Computed values

Formula & Space group & System & Method & Result \\
\hline
10H-PbI2 & - & sheet, 1-layer slab & r2SCAN+rVV10 & ionization potential (IP) 6.65 eV \\
Hf1 Li2 O6 W1 & R3 & substitutional vanadium impurity at the Hf site, on 1 of 4 sublattice sites & PW91 & maximum atom-resolved spin moment 0.860 μB \\
PtCoCu2Al4 & Pmm2 & - & revPBE & calculated band gap 0.00 eV \\
As2 Pd1 & I4/mmm & sheet, 2L & rev-vdW-DF2 & calculated band gap 0.00 eV \\